DFT results

When a carbon-for-silicon substitution adjacent to a phosphorus-for-silicon substitution in beta-Si3N4 (charge 0, spin 1/2, about C1 symmetry, nucleus: N with 1 P at 1.54 Å and 1 Si at 1.66 Å, 2.51 Å from the atom with the most spin) is calculated with HSE06, the isotropic part of the nitrogen-14 hyperfine tensor is 14.8 MHz, the nitrogen-14 anisotropic hyperfine parameter (A∥ − a)/2 is 1.14 MHz, the ¹⁴N quadrupole coupling constant e²qQ/h is 2.14 MHz, the electric field gradient asymmetry parameter is 0.25, the spin density integrated over the atom's Voronoi cell is 0.027 electrons and the integrated s spin density inside the atomic PAW sphere is 0.005 electrons.